Simulation summary

With r2SCAN with semicore states, we obtain for an In atom (bonded to 5 O at 2.08 to 2.21 Å) in amorphous InGaZnO₄ quenched at 3 K/ps (pristine, quenched model 7) (remark: such values missed their lab check, which had only other elements; a learned potential made the glass) a quadrupole coupling C_Q of ¹¹⁵In of -151 MHz.